{"formula": "Sn2Pb9Si", "sg": "P3m1", "xc": "DFT (r2SCAN)", "bulk modulus [GPa]": 33}
{"formula": "monoclinic MgBe2ZnSe3S", "sg": "Cm, No. 8", "xc": "PET-OMat-S (machine-learned potential)", "bulk modulus [GPa]": 63}
{"formula": "PbGeSi", "sg": "C2/m", "xc": "DFT (PBEsol)", "bulk modulus [GPa]": 54}
{"formula": "Rb2InBiCl6", "sg": "R3", "xc": "PET-MAD-S 1.6 (machine-learned potential)", "bulk modulus [GPa]": 16}